Calculated properties

1. NiAl (nickel monoaluminide) [Pm-3m], Cu diffusion via vacancies, Ni sublattice, paired with V_Ni, rich limits at the elemental references or the onset of spontaneous vacancy formation, other compounds not considered: PBEsol on r²SCAN geometries (remark: the same calculation in r2SCAN missed its lab check; an upper bound; diffusion in real samples may be far faster) activation energy for diffusion including vacancy formation in the nickel-rich limit 3.79 eV, activation energy for diffusion including vacancy formation in the aluminum-rich limit 2.67 eV
2. TaC (tantalum carbide) [Fm-3m], Al diffusion via vacancies, Ta sublattice, paired with V_Ta, rich limits at the elemental references or the onset of spontaneous vacancy formation, other compounds not considered: DFT-r2SCAN (remark: this method missed its lab check; diffusion in real samples may be far faster) activation energy for diffusion including vacancy formation in the tantalum-rich limit 7.69 eV, activation energy for diffusion including vacancy formation in the carbon-rich limit 7.06 eV
3. TaN (tantalum nitride) [P-6m2], Ni diffusion via vacancies, N sublattice, paired with V_N, rich limits at the elemental references or the onset of spontaneous vacancy formation, other compounds not considered: PBEsol on r²SCAN geometries (remark: the same calculation in r2SCAN missed its lab check; may not be converged with the cell's size; diffusion in real samples may be far faster) activation energy for diffusion including vacancy formation in the tantalum-rich limit 4.27 eV, activation energy for diffusion including vacancy formation in the nitrogen-rich limit 6.94 eV
4. Mo (molybdenum) [Im-3m], Rh diffusion via vacancies, Mo-site substitutional–vacancy pair, vacancy also on the Mo site: optB86b-vdW on r²SCAN geometries (remark: the same calculation in r2SCAN missed its lab check on differences between solutes) activation energy for diffusion including vacancy formation, thermal equilibrium vacancies 3.56 eV, activation energy for diffusion with a frozen-in vacancy concentration 0.66 eV